Calculated properties

compound, space group, system, theory, remark, result
"initially bare Si(100), with buckled dimers (p(2×2)), after adsorbing 6.8 HBr per nm²", -, "reaction HBr(g) → HBr(surface, split or whole), 1.18 nm² cell", rev-vdW-DF2//r²SCAN+rVV10, "r2SCAN+rVV10 missed its lab check on metals; a rebuilt layer, which a real surface needn't reach", average ΔE of reaction over the coverage range from zero to the present coverage -1.78 eV; ΔEr averaged over the coverage interval starting at 5.1 nm⁻² and ending at this coverage -0.69 eV
monoclinic Ni3Sn4, C2/m, -, GGA-PBEsol, not checked against measurements, "total EPC strength λ 0.246; λtr,xx (along a) 0.254; b-axis (yy) transport e-ph coupling constant λtr 0.253; zz component of the transport electron-phonon coupling constant λtr 0.256; logarithmic average phonon frequency ω_log 14.2 meV"
reaction H3PO4 + Y(OH)2(OHf(OH)3)(H2O) ⟶ P(O)(OH)2(OHf(OH)3) + Y(OH)3(H2O) (aqueous), -, "undissociated solutes at 1 mol L⁻¹ in pure water, no explicit solvent molecules", ωB97M-V/C-PCM//B3LYP-D4, checked against only a few measurements, free energy of reaction ΔGr (T = 25 °C) 4.9 kJ mol⁻¹
"gallium zinc oxide (amorphous, 1 Ga per 2 Zn)", -, "Ga atom (bonded to 4 O; 3.61 Å from the defect) at an O vacancy with one H 3.8 Å away (charge -1; as H on metal; the missing O was bonded to 2 Ga and 1 Zn; the metals nearest to the vacant site are Zn at 1.7 Å, Ga at 1.8 Å, Zn at 2.1 Å, Zn at 2.4 Å and Zn at 2.8 Å)", r²SCAN, "not checked against measurements; a learned potential made the glass; metals trap two of the electrons, and in HSE06 such forms are almost never as stable as charge +1; without the cell's charged background, about 0.2 eV higher per unit of positive charge; with the core hole its sign may differ", Ga 1s BE shift (initial state only) vs. mean Ga BE of the defect-free film -0.36 eV; change in the atom's initial-state Ga 1s binding energy on introducing the defect -0.62 eV
SiH3Cl(ads) → SiH3(ads) + Cl(ads) over Cp-precovered (1.9 per nm²) Co/Si-terminated CoSi(100), -, in-plane cell area 1.56 nm², r²SCAN+rVV10//rev-vdW-DF2, not checked against measurements; it may split as it lands; the slab's lower magnetic state isn't used, reaction energy with each species adsorbed separately -0.14 eV
[Hg(H2O)6]²⁺(aq) + C10H12N2O8⁴⁻(aq) ⇌ [Hg(C10H12N2O8)(H2O)]²⁻(aq) + 5 H2O, -, "ligand, in any protonation state: ethylenediaminetetraacetate", LC-ωPBE-D3(BJ)/SMD//B3LYP-D4 with no outer waters, the same calculation in ωB97M-V/SMD missed its lab check; the method's mean absolute error on like measurements is 10.4 log units, log K for binding at 25 °C 46.6
"gallium zinc oxide (amorphous, 1 Ga per 5 Zn)", -, "78 O atoms, pristine, quenched model 3", r²SCAN with semicore states, such values missed their lab check; a learned potential made the glass, average magnitude of the ¹⁷O quadrupole coupling constant C_Q over all O atoms 2.94 MHz; mean oxygen-17 quadrupolar coupling magnitude C_Q for the 16 atoms with 3 metal nearest neighbours 4.58 MHz; mean oxygen-17 quadrupolar coupling magnitude C_Q for the 60 atoms with 4 metal nearest neighbours 2.51 MHz
cubic Al, Fm-3m, "P_{i}, P_PH3 = P_H2 = 1 bar, solid solution only, compounds not considered", RPBE on rescaled r²SCAN geometries, not checked against measurements, common logarithm of the equilibrium P-to-host atom ratio in solid solution at 100 °C -29.9; common logarithm of the equilibrium P-to-host atom ratio in solid solution at 400 °C -15.8; common logarithm of the equilibrium P-to-host atom ratio in solid solution at 800 °C -9.2
α-quartz SiO2, P3_221, "B_{Si}-Sn_{Si} pair, most stable configuration of each charge state", r²SCAN, not checked against measurements, "acceptor level (0/−) above Ev 1.24 eV; shift per unit pressure of the (0/-1) defect level measured from the valence band edge, ET − EV -2 meV/GPa; pressure coefficient of the energy separation from the (0/-1) level up to the CBM 95 meV/GPa"
Ge dangling bond backed by two Si and one Ge near the interface of SiO2 on relaxed Si0.25Ge0.75(001), -, "1.4 Å into the Si0.25Ge0.75 from interface 1, total charge 0, reaction: Ge• + HCl → Ge-Cl + H", r²SCAN, "one path at one site in one model; the released atom ends up bonded, not free; not checked against measurements", initial-state energy relative to the isolated neutral dangling bond and gas-phase HCl 0.57 eV; ETS relative to neutral DB + HCl(g) 1.46 eV; ΔEFS vs. DB⁰ + HCl(g) 0.38 eV
m-HfO2, -, "Lu_{Hf}-Y_{Hf} pair, charge -1, spin 1/2, about C1 symmetry, nucleus: Hf with 7 O at 2.04 to 2.26 Å, 3.91 Å from the atom with the most spin", PBEsol on HSE06 geometries, this charge is never the stable one, spin-up minus spin-down electron count in the atom's Voronoi cell -0.001 electrons
a-InGaZnO (In:Ga:Zn = 1:4:1), -, "In atom (bonded to 4 O at 2.05 to 2.11 Å), pristine, quenched model 8", LAK on r²SCAN geometries, "such values missed their lab check, which had only other elements; a learned potential made the glass", ¹¹⁵In NQCC (C_Q) 219 MHz
monoclinic ZrO2, -, "Ir_{Zr}, μ_tot(q = -4) = 1 μB, μ_tot(q = -5) = 0 μB", r²SCAN, it has rearranged away from the named sites; one charge is never the lowest (negative U); the host also self-traps holes; such energies were too low in their lab check, classical (Franck-Condon) emission energy for radiative hole capture at charge -5 2.58 eV
"hydroxylated bixbyite Y2O3(111), with 3.1 bridging OH per nm²", -, "O atom (in CHO2; bonded to C, and to 2 Y of the surface) of reacted HCOOH (split into CHO2 (on Y) and H (on O)), coverage 0.52 per nm²", r²SCAN+rVV10, other products may be lower, bond length d(O-C) 1.26 Å; distance from O to the nearest surface Y atom 2.60 Å; maximum O–Y bond distance to the substrate 2.74 Å; height above the topmost non-hydrogen atom of the adsorbate-free surface 0.2 Å
"gallium zinc oxide (amorphous, 1 Ga per 1 Zn)", -, "O atom (bonded to 3 Ga; 3.22 Å from the defect) at interstitial H (charge -1; as a hydroxyl; nearest metals Zn at 2.4 Å, Ga at 2.5 Å, Ga at 2.6 Å, Zn at 2.7 Å and Ga at 3.0 Å)", r²SCAN, "not checked against measurements; a learned potential made the glass; metals trap two of the electrons; includes a lasting rearrangement of the glass; without the cell's charged background, about 0.2 eV higher per unit of positive charge; with the core hole its sign may differ", O 1s BE shift (initial state only) vs. mean O BE of the defect-free film 0.48 eV; change in the atom's initial-state O 1s binding energy on introducing the defect -0.09 eV
P on Zr's site in amorphous ZrB2, -, mean over sites, r²SCAN, a learned potential made the glass, "net Bader charge of P -0.69 e; Bader atomic volume of P 17.6 Å3; P magmom 0 Bohr magnetons; d_min(P–X), X = any neighbouring atom 2.00 Å"